Simulation summary

| Compound | Space group | Case | Method | Remark | Result |
|---|---|---|---|---|---|
| Hf₄V₃MoGa₄ | I4̄2m, #121 | - | DFT (r2SCAN) | - | density of states within about 0.4 eV of the Fermi level 0.698 states/eV per atom; highest zone-centre vibration of the computed cell 281.9 cm⁻¹; energy of mixing from HfVGa and HfMoGa in the P4/nmm structure -14.45 meV/atom |
| SbP₃S₂Se₄ | Cm, #8 | - | r2SCAN+D3(BJ) | doubtful: the gap is so narrow that the bands may be inverted | mean electron effective mass 0.19 electron masses |
| Fe₂IrZn | P4/mmm, #123 | - | hybrid DFT (HSE06) | - | net magnetic moment 1.66 μB per atom |
| NbCuNi₆ | Cmmm, #65 | - | PET-OMat-S (machine-learned potential) | - | lowest optical phonon at the zone centre (negative if imaginary) 93.38 cm⁻¹ |
| LaZn₃Al | I4mm, #107 | - | DFT-LDA | - | calculated band gap 0.00 eV |
| MgCO3 | P321 | -2% uniaxial strain along [0001] | DFT (PBEsol) | - | calculated smallest direct gap 5.145 eV |
| NbRuAl | Cmcm, #63 | lattice fixed to that of ZrRuAl | hybrid DFT (HSE06) | - | density of states within about 0.2 eV of the Fermi level 0.355 states/eV per atom |
| In₂Ga₂STe₃ | P3m1, #156 | (0001)-plane biaxial strain: +3%, cell clamped out of plane | DFT-LDA | doubtful: the gap is so narrow that the bands may be crossed or inverted | calculated band gap 0.14 eV |
| La5In | P4/mmm | - | SevenNet-0 (machine-learned potential) | doubtful: it relaxed to a cell whose proportions differ from the given one's by over 8%; without LO-TO splitting | highest zone-center phonon frequency 82 cm⁻¹ |
| ScAgMo2O8 | I-4m2 | at 7.5 GPa | hybrid DFT (HSE06) | - | calculated smallest direct gap 2.203 eV |
| Li2AgBiF6 | R3 | - | DFT (PBEsol) | - | elastic constant C33 50.57 GPa; elastic constant C44 16.17 GPa; Poisson's ratio (Hill average) 0.304; longitudinal speed of sound in a polycrystal 3.209 km/s; transverse speed of sound in a polycrystal 1.701 km/s; elastic Debye temperature 247.2 K |
| Ni5Pd3Ag2 | C2 | - | r2SCAN+rVV10 | - | net magnetic moment 0.47 μB per atom |
| Ga₂Al₂AsSb₃ | P3m1, #156 | - | PET-MAD-S 1.6 (machine-learned potential) | without LO-TO splitting | highest zone-center phonon frequency 332 cm⁻¹ |
| WMo3 | Cmmm | - | GAM | - | volume 15.8 Å³ per atom |
| HfMnAu4 | C2/m | +1.5% shear strain between [010] and [100] | DFT (PBEsol) | - | lowest optical phonon at the zone centre (negative if imaginary) 67.80 cm⁻¹ |
| V₂CuAl | P4/mmm, #123 | - | DFT (r2SCAN) | - | resistivity times mean free path, ρλ (in the basal plane) 6.721 10⁻¹⁶ Ω m²; resistivity times mean free path, ρλ (along c) 15.93 10⁻¹⁶ Ω m² |
| Sr₅BaO₆ | C2/m, #12 | - | PET-MAD-S 1.6 (machine-learned potential) | without LO-TO splitting | highest zone-center phonon frequency 427 cm⁻¹ |
| Co2RhNi3Mg6 | Immm | -2% biaxial strain in the (001) plane | DFT (PBEsol) | - | density of states within about 0.4 eV of the Fermi level 0.866 states/eV per atom; energy relative to the unstrained cell 8.255 meV/atom; mean in-plane stress, positive in tension -5.067 GPa |
| Zr₂SiGeO₈ | I4̄m2, #119 | - | hybrid DFT (HSE06) | - | calculated band gap 6.45 eV |
| Cs₂NaAlBr₆ | Fm3̄m, #225 | - | TM | - | mean electron effective mass 0.36 electron masses |
| HfAg₅ | P4/mmm, #123 | - | rev-vdW-DF2 | doubtful: it includes the strain energy of another functional's geometry | formation energy 0.01 eV per atom |
| Ta2NiAl3 | R-3m | - | DFT (PBEsol) | - | density of states within about 0.2 eV of the Fermi level 0.520 states/eV per atom; shear modulus (Hill average) 126.5 GPa; Young's modulus (Hill average) 307.7 GPa; elastic constant C11 339.0 GPa; elastic constant C12 82.78 GPa; elastic constant C13 103.9 GPa |
| Mg₂LaAg₂ | I4/mmm, #139 | - | vdW-DF-cx | - | calculated band gap 0.00 eV |
| Rb5BrI4 | I4/mmm | - | mBEEF | - | hole mass (harmonic mean over directions) 1.628 m_e |